With GGA-PBEsol, we obtain for D022-Ga$_3$Ti a density of states within about 0.2 eV of the Fermi level of 0.354 states/eV per atom and a mean Fermi velocity of 5.553 10⁵ m/s.